1. monoclinic Co<sub>2</sub>(CO<sub>3</sub>)(OH)<sub>2</sub> (P2<sub>1</sub>/c): r2SCAN+U rigidity modulus 39 GPa, modulus of elasticity in tension 102 GPa
2. cubic BaW<sub>4</sub>O<sub>12</sub> (Im-3m): r²SCAN rigidity modulus 142 GPa, modulus of elasticity in tension 356 GPa
3. rhombohedral MgSn<sub>2</sub>As<sub>2</sub> (R-3m): r2SCAN+rVV10 rigidity modulus 33 GPa, modulus of elasticity in tension 83 GPa
4. 2H delafossite AgAlO<sub>2</sub>: r2SCAN+U rigidity modulus 64 GPa, modulus of elasticity in tension 171 GPa
5. monoclinic Nb<sub>2</sub>VC<sub>2</sub> (C2/m): r²SCAN rigidity modulus 139 GPa, modulus of elasticity in tension 347 GPa
6. tetragonal GaCrTeO<sub>6</sub> (P4<sub>2</sub>nm): r2SCAN+U rigidity modulus 117 GPa, modulus of elasticity in tension 297 GPa
7. tetragonal Ga<sub>2</sub>GeS (I-42d): r2SCAN+rVV10 rigidity modulus 39 GPa, modulus of elasticity in tension 97 GPa
8. cubic Zn<sub>3</sub>BeTe<sub>4</sub> (P-43m): r2SCAN+rVV10 rigidity modulus 28 GPa, modulus of elasticity in tension 72 GPa
9. trigonal Sc<sub>9</sub>Sn<sub>3</sub>N<sub>2</sub> (P-3m1): r²SCAN rigidity modulus 57 GPa, modulus of elasticity in tension 142 GPa
10. tetragonal W<sub>2</sub>AlB<sub>2</sub> (P4/mbm): r²SCAN rigidity modulus 174 GPa, modulus of elasticity in tension 439 GPa
11. Ba5In4Sb6 (Pmmn): r2SCAN+rVV10 rigidity modulus 23 GPa, modulus of elasticity in tension 57 GPa
12. hexagonal Sc<sub>6</sub>MnBi<sub>2</sub> (P-62m): r²SCAN rigidity modulus 38 GPa, modulus of elasticity in tension 95 GPa
13. tetragonal LaMn<sub>2</sub>Si<sub>2</sub> (I4/mmm): r²SCAN rigidity modulus 68 GPa, modulus of elasticity in tension 161 GPa
14. triclinic TeSe (P1): r2SCAN+rVV10 rigidity modulus 14 GPa, modulus of elasticity in tension 35 GPa
15. orthorhombic ZnFeF<sub>4</sub> (Cmmm): r2SCAN+U rigidity modulus 35 GPa, modulus of elasticity in tension 96 GPa
16. cubic Ti<sub>6</sub>AuIn (Pm-3): GGA-PBEsol rigidity modulus 70 GPa, modulus of elasticity in tension 179 GPa